We ran TPSSh on β-oxygen (O) and found that its net spin moment is 1.00 μ_B/atom.